r2SCAN gives FeMnB2 in #11 a bulk modulus of 235 GPa.

r2SCAN gives SnMg2SiN4 in #121 a rigidity modulus of 87 GPa and a Young's modulus of 221 GPa.